zinc-blende GaAs in F-43m, N on As's site next to a vacancy of As, charge +3, Cs symmetry, local vibrational mode: the highest of 3, mainly a stretch of Ga-N
functional: RPBE at r²SCAN's lattice
harmonic frequency calculated in the 64-atom host supercell with one k-point: 526 cm⁻¹

Ru(0001) (clean), band of the scissor of CH2 bonded to C and Zn (one mode per cell) at the reacting site before the step ZnEt* → Zn* + Et* (earlier: ZnEt2 dissociates at its bond to Et), simulation cell of 1.0 nm²
functional: rev-vdW-DF2
remark: such values missed their lab check in r2SCAN+rVV10
harmonic frequency: 1396 cm⁻¹

rock-salt MgO, N substitutional on O paired with a Li substitutional on Mg (N_O–Li_Mg), charge +3, Cs symmetry, local vibrational mode: the 3rd highest of 3, shared by the defect's Li and N
functional: HSE06 at r²SCAN's lattice
remark: its lab check passed, but had no case like this
harmonic vibrational frequency: 750 cm⁻¹

amorphous SiO₂ with 4.1 OH/nm², band of the bend of OH bonded to Si (mixed with the motion of the slab's own bonds; Si-O stretch of OH bonded to Si; the 2nd highest in wavenumber of 3 such; one mode per cell) at the reacting site before the step O-H* + SiMe3(NMe2) → O-SiMe2(NMe2)* + CH4, simulation cell of 1.5 nm²
functional: r²SCAN+rVV10
remark: such values missed their lab check in r2SCAN+rVV10; one small patch, and a learned potential made the glass; less sure, as it couples to atoms that were held
harmonic frequency: 870 cm⁻¹

NH₂/H-terminated AlN(101̄0) (one NH₂ on each surface Al, one H on each surface N), band of the antisymmetric Al-N stretch of NH bonded to three Al (2 modes per cell) at the reacting site after the step N-H* + N-Hf(NH2)3* → (N)2Hf(NH2)2* + NH3 (earlier: HfCl4 binds at N-H and loses Cl as HCl, then NH3 replaces the grafted group's Cl with NH2, releasing HCl (three times)), simulation cell of 0.9 nm²
functional: rev-vdW-DF2
remark: the product may have lower forms; less sure, as it couples to atoms that were held
intensity-weighted ⟨ν̃_harm⟩: 673 cm⁻¹

zincite (ZnO), Cu substitutional on Zn paired with an Al substitutional on Zn (Cu_Zn–Al_Zn), charge 0, C1 symmetry, local vibrational mode: the 2nd highest of 7, mainly a stretch of O-Al
functional: PBEsol at r²SCAN's lattice
remark: its lab check passed, but had no case like this; the structure may be metastable in r2SCAN
harmonic vibrational frequency: 658 cm⁻¹

amorphous HfO₂ with 6.7 OH/nm², band of the symmetric Si-C stretch of CH3 bonded to Si (one mode per cell) at the reacting site after the step O-H* + SiMe3(NMe2) → O-SiMe3* + HNMe2, simulation cell of 1.2 nm²
functional: r²SCAN+rVV10
remark: such values missed their lab check in r2SCAN+rVV10; one small patch, and a learned potential made the glass; the product may have lower forms
harmonic frequency: 624 cm⁻¹
harmonic wavenumber after deuteration (H → D): 546 cm⁻¹

α-quartz GeO₂ in No. 152, P substitutional on Ge paired with a Hf substitutional on Ge (P_Ge–Hf_Ge), charge +1, C1 symmetry, local vibrational mode: the 3rd highest of 9, mainly a stretch of O-P
functional: PBEsol at r²SCAN's lattice
remark: its lab check passed, but had no case like this
harmonic vibrational frequency: 1039 cm⁻¹

bare rutile SnO2(110), band of the antisymmetric Sn-O stretch of O bonded to Mo and three Sn (the higher in wavenumber of 2 such; one mode per cell) at the reacting site after the step MoO2Cl2 → MoO2Cl* + Cl*, 1.3 nm² cell
functional: rev-vdW-DF2
remark: such values missed their lab check in r2SCAN+rVV10; the product may have lower forms; less sure, as it couples to atoms that were held
harmonic frequency: 622 cm⁻¹

Ir(111) with 0.25 ML of O in fcc hollows, (2×2), band of the bend of CH bonded to two C and Pt (mixed with the bend of CH bonded to two C, Ir and Pt; the 2nd highest in wavenumber of 6 such; one mode per cell) at the reacting site after the step Pt(MeCp)Me3 → C9H15Pt* + H* (Pt(MeCp)Me3 dissociates at a C-H bond of the ring's methyl), simulation cell of 1.0 nm²
functional: rev-vdW-DF2
remark: such values missed their lab check in r2SCAN+rVV10; the product may have lower forms
harmonic frequency: 1211 cm⁻¹

Mo(110) (clean), band of the antisymmetric deformation of CH3 bonded to Mo and Si (the higher in wavenumber of 2 such; 2 modes per cell) at the reacting site before the step F* + SiMe3* → SiMe3F (earlier: SiMe3F dissociates at its bond to F), simulation cell of 1.1 nm²
functional: PBEsol
remark: such values missed their lab check in r2SCAN+rVV10
intensity-weighted ⟨ν̃_harm⟩: 1403 cm⁻¹

zinc-blende BAs, H interstitial paired with a Si substitutional on As (Hᵢ–Si_As), charge 0, Cs symmetry, local vibrational mode: the 5th highest of 9, mostly of atoms other than the defect's H and Si
functional: r2SCAN
remark: may lie within the host's longitudinal optical band
harmonic vibrational frequency: 750 cm⁻¹
harmonic vibrational wavenumber after ¹¹B → ¹⁰B isotope substitution at a site 2.00 Å from the Si of the defect: 759 cm⁻¹

4H-SiC, vanadium substitutional on Si paired with a Si-on-C antisite, 4H polytype, charge +3, Cs symmetry, local vibrational mode: the 2nd highest of 4, mostly of atoms other than the defect's Si, in a phonon gap
functional: HSE06 at r²SCAN's lattice
remark: its lab check passed, but had no case like this
harmonic vibrational frequency: 704 cm⁻¹

zinc-blende ZnS(110), with one H2S for each top Zn, a third of them split into SH and H, band of the bend of SH bonded to Si and Zn (the lower in wavenumber of 2 such; one mode per cell) at the reacting site after the step S-H* + SiMe3(NMe2) → S-SiMe3* + HNMe2, 1.2 nm² cell
functional: r²SCAN+rVV10
remark: the product may have lower forms
harmonic frequency: 455 cm⁻¹
harmonic wavenumber after deuteration (H → D): 333 cm⁻¹

hydroxylated α-Al2O3(0001), with 15.3 bridging OH per nm², band of the umbrella of CH3 bonded to Al (the lower in wavenumber of 2 such; one mode per cell) at the reacting site after the step O-SiMe3* + Al2Me6 → O-Al2Me5* + SiMe4 (earlier: SiMe3(NMe2) binds at O-H and loses NMe2 as HNMe2), 1.4 nm² cell
functional: PBEsol
remark: such values missed their lab check in r2SCAN+rVV10; the product may have lower forms
harmonic frequency: 1027 cm⁻¹

cubic InP in No. 216, O substitutional on P paired with a Be substitutional on In (O_P–Be_In), charge +2, Cs symmetry, further mode above the host's phonon bands: the highest of 4, largest on a P with 4 In as neighbours
functional: r2SCAN
harmonic vibrational frequency: 358 cm⁻¹